Computed values

VTe<sub>5</sub> [Cmcm, No. 63], two-dimensional crystal, 1 layer; rVV10; heat of formation 0.04 eV/atom